Calculated properties

GGA-PBEsol gives CdZnSn2O6 (R3) (R3 site ordering, fraction of unlike pairs = 100%) a calculated energy gap of 0.93 eV.
HSE06@PBE gives Al2InGaO6 (P-6m2) a calculated energy gap of 3.55 eV.